Crystal  Symmetry  Case  Theory  Result
K2BaMnV2O8  P-3m1  -  r²SCAN+U  distance between the nearest vanadium and oxygen atoms 1.67 Å; distance between the nearest manganese and oxygen atoms 2.17 Å; distance between the nearest potassium and oxygen atoms 2.56 Å; distance between the nearest barium and oxygen atoms 2.85 Å
C16H6O10Ti2  I4122  -  r²SCAN+rVV10  average on-site force constant of Ti 396 N/m; average on-site force constant of H 230 N/m; average on-site force constant of C 804 N/m; average on-site force constant of O 383 N/m
Zn3BeS4  R3m  -  r²SCAN  distance between the nearest beryllium and sulfur atoms 2.09 Å; distance between the nearest zinc and sulfur atoms 2.31 Å
YCu2  Imma, #74  -  r²SCAN  wavenumber shift per unit pressure of the highest-lying mode 3.1 cm-1/GPa; mode Grüneisen parameter γ of the highest optical phonon 1.26; smallest Gruneisen parameter of phonon modes at 50 cm-1 and above 0.2; bulk modulus of elasticity 84 GPa
copper indium telluride  I-42d, #122  CB electrons  HSE06+SOC  Seebeck coefficient at 600 K and a carrier concentration of 1e+18 cm⁻³ -283 μV K⁻¹; Seebeck coefficient at 600 K and a carrier concentration of 1e+19 cm⁻³ -134 μV K⁻¹; Seebeck coefficient at 600 K and a carrier concentration of 1e+20 cm⁻³ -111 μV K⁻¹
Sr2GeTe2S2  P21/m  at 300 K  r²SCAN+rVV10  a-axis lattice thermal conductivity of a single 100 nm grain 0.51 W/m-K; b-axis κph within one 100 nm crystallite 0.54 W/m-K; single-grain lattice thermal conductivity κl (c axis, 100 nm grain) 0.62 W/m-K
ZnInGaSe4  I-4  holes  r²SCAN+SOC  (PF/τ)_max (300 K, abs(S) ≥ 100 μV/K) 8.8 ×10¹⁰ W/(m K² s)
AlTa(PO4)2(SO4)  Cc, #9  -  r²SCAN  RI for light linearly polarised in the direction θ = 20° (from z), φ = 180° (from x) 1.658; refractive index for polarisation parallel to the b-axis 1.683; RI for light linearly polarised in the direction θ = 70° (from z), φ = 0° (from x) 1.700
diindium pentatelluride(I)  Cc, #9  -  r²SCAN+rVV10 and r²SCAN  mean ε∞ 11.93
L12-ordered CuAu3  -  -  r²SCAN  Tc (μ* = 0.10) 0.00 K; Tc (μ* = 0.16) 0.00 K
X1-thulium oxyorthosilicate  -  T = 300 K  r²SCAN  phonon frequency at 50% of cumulative κ_lat (grain size 100 nm) 61 1/cm; phonon frequency at 90% of cumulative κ_lat (grain size 100 nm) 226 1/cm
BaCuP2O7  P-1, #2  T = 600 K  r²SCAN  a-axis lattice thermal conductivity of a single 100 nm grain 1.9 W/m-K; b-axis κph within one 100 nm crystallite 0.65 W/m-K; single-grain lattice thermal conductivity κl (c axis, 100 nm grain) 0.99 W/m-K